First-principles data

C5Nb2Zr3 (space group I4/mmm)
functional: DFT (PBEsol)
density of states within about 0.2 eV of the Fermi level: 0.302 states/eV per atom

Al2GaNi2 (space group P3m1)
functional: revPBE
density of states within about 0.2 eV of the Fermi level: 0.269 states/eV per atom

AgAuMg2 (space group Fm-3m), -3% (111) biaxial strain
functional: DFT-LDA
density of states within about 0.2 eV of the Fermi level: 0.256 states/eV per atom
mean Fermi velocity: 12.86 10⁵ m/s
mean in-plane stress, positive in tension: -6.651 GPa

AgCoCu (space group Imm2), at a pressure of 3 GPa
functional: DFT (PBEsol)
remark: doubtful: the average over energy may be far from the value at the Fermi level itself, and can even change the other way
density of states within about 0.2 eV of the Fermi level: 1.363 states/eV per atom

B2NSb (space group P-3m1)
functional: DFT-LDA
density of states within about 0.2 eV of the Fermi level: 0.218 states/eV per atom

AgTe (space group Fm-3m)
functional: DFT (PBE)
density of states within about 0.2 eV of the Fermi level: 0.550 states/eV per atom
mean Fermi velocity: 9.053 10⁵ m/s
energy relative to the Pnma structure: 34.58 meV/atom

MoSe4Ti (space group P-6m2), applied [0001]–[11-20] shear of +1.5%
functional: GFN1-xTB (tight binding)
remark: doubtful: it relaxed to a cell whose proportions differ from the given one's by over 8%
density of states within about 0.2 eV of the Fermi level: 0.322 states/eV per atom
energy relative to the unstrained cell: -0.041 meV/atom
shear stress: -0.053 GPa

C2PbSi (space group P-3m1)
functional: DFT-LDA
density of states within about 0.2 eV of the Fermi level: 0.444 states/eV per atom

AsNbO4 (space group P-4m2), constrained to the SbNbO4 lattice
functional: DFT (PBE)
density of states within about 0.2 eV of the Fermi level: 0.058 states/eV per atom

IrPtW2 (space group Pmm2), -1.5% (100) biaxial strain
functional: DFT (r2SCAN)
density of states within about 0.2 eV of the Fermi level: 0.461 states/eV per atom
mean Fermi velocity: 5.422 10⁵ m/s
energy relative to the unstrained cell: 15.15 meV/atom
mean in-plane stress, positive in tension: -10.95 GPa

cubic perovskite BaRuO3 (space group Pm-3m)
functional: DFT (PBEsol)
density of states within about 0.2 eV of the Fermi level: 0.703 states/eV per atom
spin polarisation near the Fermi level: 3.79 %
largest spin moment on one atom: 0.782 μB

N5Nb2Ti3 (space group R-3m)
functional: DFT (PBEsol)
density of states within about 0.2 eV of the Fermi level: 0.406 states/eV per atom

NiZn (space group R-3m)
functional: DFT (PBEsol)
density of states within about 0.2 eV of the Fermi level: 0.725 states/eV per atom
mean Fermi velocity: 4.347 10⁵ m/s
energy relative to the P4/mmm structure: 120.8 meV/atom

S2V, 2D slab, in-plane uniaxial ε = +0.75%, ⊥ shortest lattice translation
functional: DFT-LDA
density of states within about 0.2 eV of the Fermi level: 0.770 states/eV per atom
energy relative to the unstrained cell: 0.462 meV/atom
uniaxial stress, positive in tension: 0.765 N/m

FeMnPdPt (space group Pmm2), constrained to the MnFePdNi lattice
functional: DFT (PBEsol)
density of states within about 0.2 eV of the Fermi level: 1.153 states/eV per atom
mean Fermi velocity: 2.703 10⁵ m/s
spin polarisation near the Fermi level: 5.69 %
largest spin moment on one atom: 2.988 μB

HfN2W (space group P-6m2), +4.5% (0001) biaxial strain
functional: DFT (PBE)
density of states within about 0.2 eV of the Fermi level: 0.427 states/eV per atom
mean Fermi velocity: 3.445 10⁵ m/s

CN2VW2 (space group Cm), -1.5% (010) biaxial strain
functional: DFT (PBE)
density of states within about 0.2 eV of the Fermi level: 0.325 states/eV per atom
energy relative to the unstrained cell: 12.09 meV/atom
mean in-plane stress, positive in tension: -13.61 GPa

MgCu3O4 (space group Cm), at 5 GPa
functional: revPBE
density of states within about 0.2 eV of the Fermi level: 1.010 states/eV per atom

Ge4Ni3Pd (space group Pm)
functional: WC
density of states within about 0.2 eV of the Fermi level: 0.297 states/eV per atom

AgAl2CuNi2 (space group Amm2), +1.2% (001) biaxial strain
functional: AM05
density of states within about 0.2 eV of the Fermi level: 0.385 states/eV per atom
energy relative to the unstrained cell: 4.415 meV/atom
mean in-plane stress, positive in tension: 3.242 GPa

CoPt3Si4 (space group Pm), +1% (001) biaxial strain
functional: DFT (PBEsol)
density of states within about 0.2 eV of the Fermi level: 0.264 states/eV per atom
energy relative to the unstrained cell: 2.880 meV/atom
mean in-plane stress, positive in tension: 3.269 GPa

AuGaIn2P4 (space group Pmm2), -2.4% (100) biaxial strain
functional: DFT (PBEsol)
density of states within about 0.2 eV of the Fermi level: 0.363 states/eV per atom
energy relative to the unstrained cell: 10.56 meV/atom
mean in-plane stress, positive in tension: -2.844 GPa

O6Sr2TaTi (space group P4/mmm), uniaxial [100] strain of -1.5%
functional: PBE+rVV10L
density of states within about 0.2 eV of the Fermi level: 0.218 states/eV per atom

CN3Ti4 (space group C2/m), +2% (010) biaxial strain
functional: DFT (PBE)
density of states within about 0.2 eV of the Fermi level: 0.391 states/eV per atom
energy relative to the unstrained cell: 13.44 meV/atom
mean in-plane stress, positive in tension: 10.79 GPa

AgAuIn4Sn4 (space group C2)
functional: LAK
density of states within about 0.2 eV of the Fermi level: 0.375 states/eV per atom

Ag4In (space group P-6m2)
functional: PBE+D3(BJ)
density of states within about 0.2 eV of the Fermi level: 0.248 states/eV per atom

Hf2ZrMoN4 (space group P3m1), +2% biaxial strain in the (0001) plane, other dimensions held
functional: r2SCAN+rVV10
density of states within about 0.2 eV of the Fermi level: 0.351 states/eV per atom

Sr (space group Im-3m)
functional: DFT (r2SCAN)
density of states within about 0.2 eV of the Fermi level: 1.199 states/eV per atom

cubic Laves phase LaAl2 (space group Fd-3m)
functional: vdW-DF-cx
density of states within about 0.2 eV of the Fermi level: 0.639 states/eV per atom
shear modulus (Hill average): 47.55 GPa
Young's modulus (Hill average): 116.6 GPa
elastic constant C11: 145.4 GPa
elastic constant C12: 33.78 GPa
elastic constant C44: 42.72 GPa
expt.: C11 144 GPa

Ca2TiRuO6 (space group P4/mmm)
functional: DFT (PBE)
density of states within about 0.2 eV of the Fermi level: 0.337 states/eV per atom
spin polarisation near the Fermi level: 24.45 %

CdF3H3Ti (space group Pmmm), uniaxial [010] strain of -1.2%
functional: DFT (PBEsol)
density of states within about 0.2 eV of the Fermi level: 0.120 states/eV per atom
spin polarisation near the Fermi level: 58.28 %
largest spin moment on one atom: 0.328 μB
energy relative to the unstrained cell: 1.831 meV/atom
uniaxial stress, positive in tension: -2.681 GPa

L12 NiAu3 (space group Pm-3m)
functional: DFT (PBEsol)
remark: doubtful
density of states within about 0.2 eV of the Fermi level: 0.614 states/eV per atom
mean Fermi velocity: 5.203 10⁵ m/s